crystal; space group; method; optical absorption per unit volume of a small spherical particle in water between 400 and 700 nm [μm²/μm³]; optical absorption per unit volume of a small spherical particle in water between 700 and 1350 nm [μm²/μm³]
Cu1 Ga4; Cmmm, No. 65; r2SCAN meta-GGA; 6.6; 2.3
Pd4 Si4 Sr3; Immm, No. 71; r2SCAN meta-GGA; 32; 8.6
LaPt5; P6/mmm; r2SCAN meta-GGA; 13; 3.9
Al5 Mn2 Ti1; I4/mmm, No. 139; r2SCAN meta-GGA; 13; 4.1
Al5 Ca4; P63/mmc, No. 194; r2SCAN meta-GGA; 18; 5.1
Au5 Bi1 Cu1; P4/mmm, No. 123; r2SCAN meta-GGA; 20; 2.8
Mo2 Nb1 Ti6; P-3m1, No. 164; r2SCAN meta-GGA; 14; 4.2
Cu3 O4 Sn1; I-42m, No. 121; r2SCAN+U; 13; 15
Al1 Ni4 Si1; C2/m, No. 12; r2SCAN meta-GGA; 26; 6.3
Ba2Ag3Au4In; P-4m2; r2SCAN meta-GGA; 30; 5.6
Al2 Nb3 Ti3; Pmmm, No. 47; r2SCAN meta-GGA; 12; 3.9
Sc3MgIr8; P3m1; r2SCAN meta-GGA; 11; 3.1
Co1 Rh2 Zn1; Fm-3m, No. 225; r2SCAN meta-GGA; 13; 3.2
Ca2 In1 Pd3; R-3m, No. 166; r2SCAN meta-GGA; 27; 3.7
Ni9 V1 Zn2; P4/mmm, No. 123; r2SCAN meta-GGA; 12; 2.3
Al1 Cu4 Ga1 La2; P-3m1, No. 164; r2SCAN meta-GGA; 25; 5.0
YGe; I41/amd; r2SCAN meta-GGA; 13; 6.5
Al1 Pd2 Sc3; P4/mmm, No. 123; r2SCAN meta-GGA; 25; 7.1
Al1 Pt5 Ti1; P4/mmm, No. 123; r2SCAN meta-GGA; 7.1; 2.2
B2 LuZn; Pm-3m; r2SCAN meta-GGA; 16; 7.1
Fe2 O9 Sr3 Ti1; P4/mmm, No. 123; r2SCAN+U; 12; 12
Ge2 Ir2 Y1; P4/nmm, No. 129; r2SCAN meta-GGA; 18; 5.8
In1 Mg3 Sc4; R-3m, No. 166; r2SCAN meta-GGA; 23; 5.6
Fe1 Ga12 Y4; Im-3m, No. 229; r2SCAN meta-GGA; 12; 3.7
Heusler Pd2MnAl; Fm-3m, No. 225; r2SCAN meta-GGA; 31; 5.1
TaMoB2; Amm2; r2SCAN meta-GGA; 15; 5.0
Ag1 Ga2 Mg4; Cmmm, No. 65; r2SCAN meta-GGA; 12; 4.0
Mo4 W5; C2/m, No. 12; r2SCAN meta-GGA; 9.5; 5.2
N3 Sc4 Sn1; P63/mmc, No. 194; r2SCAN meta-GGA; 23; 7.5
B1 Ir3 Y1; Pm-3m, No. 221; r2SCAN meta-GGA; 9.6; 4.7
Mo3 Ta4; C2/m, No. 12; r2SCAN meta-GGA; 11; 4.5
As1 Ni2 Sb3; Pm, No. 6; r2SCAN meta-GGA; 9.9; 3.9